Calculated properties

DFT-r2SCAN run on YNbSe4 [P2/m] finished: density of electronic states g(E) within roughly 0.2 eV on either side of the Fermi level = 0.150 states/eV per atom
DFT-r2SCAN run on L12 MnPt3 [Pm-3m], (111) surface, 9.1 Å film finished: density of electronic states g(E) within roughly 0.2 eV on either side of the Fermi level = 0.867 states/eV per atom, electron spin polarization in an energy window around E_F = -10.54 %, maximum spin magnetic moment on a single atom = 4.264 μB
DFT-PBE run on MgAg2La, (110)-cut slab, thickness: approx. 10 Å, indexing: ordered cell, substitution: Pb for outermost La finished: density of electronic states g(E) within roughly 0.2 eV on either side of the Fermi level = 0.322 states/eV per atom
DFT-PBEsol run on W2Mo(001) surface [Fmmm, #69], 13.5 Å slab finished: density of electronic states g(E) within roughly 0.2 eV on either side of the Fermi level = 0.639 states/eV per atom
DFT-PBE run on ordered NbAs0.5P0.5(010) surface [Imm2, #44], 6.8 Å slab finished: density of electronic states g(E) within roughly 0.2 eV on either side of the Fermi level = 0.633 states/eV per atom
DFT-PBE run on alpha-WSi2(101) surface, 14.9 Å slab finished: density of electronic states g(E) within roughly 0.2 eV on either side of the Fermi level = 0.377 states/eV per atom
PBE+D3(BJ) run on CaBe2Ge2 [P4/nmm, #129] finished: density of electronic states g(E) within roughly 0.2 eV on either side of the Fermi level = 0.171 states/eV per atom
DFT-PBE run on L11 CuNi [R-3m] (remark: doubtful) finished: density of electronic states g(E) within roughly 0.2 eV on either side of the Fermi level = 0.851 states/eV per atom
DFT (LDA) run on alpha-Ti [P63/mmc], (11-20) surface, 8.7 Å film (remark: doubtful) finished: density of electronic states g(E) within roughly 0.2 eV on either side of the Fermi level = 1.097 states/eV per atom
DFT-PBE run on PtGe4 [P4/nbm], (101) surface, 3.8 Å film finished: density of electronic states g(E) within roughly 0.2 eV on either side of the Fermi level = 0.286 states/eV per atom
DFT-PBE run on PtPdGe2 [Pmn21], (010) surface, 17.2 Å film finished: density of electronic states g(E) within roughly 0.2 eV on either side of the Fermi level = 0.385 states/eV per atom
DFT-PBEsol run on TaNb2CN2 [Immm], (001) surface, 14.0 Å film finished: density of electronic states g(E) within roughly 0.2 eV on either side of the Fermi level = 0.459 states/eV per atom